Crystal, Space group, Functional, Mixing energy relative to GaN and GaP in the P63mc structure [meV per atom]
Ga4P3N, Cm, DFT-LDA, 166.6
orthorhombic Ga₂PN, Pmc2₁, PET-MAD-S 1.6 (machine-learned potential), 182.5